We ran PBE+U on CsRb2VF7 [P4/mbm] and found that its calculated k-mesh bandgap (can be wider than the actual bandgap, values under 0.1 eV given as 0) is 1.83 eV.